Task: estimate the rev-vdW-DF2 result for Al1 Ga1 In1 Te3 (No. 8).
Answer: formation energy referenced to the C2/m phases of Ga2AlTe3 and In2AlTe3 7.434 meV atom⁻¹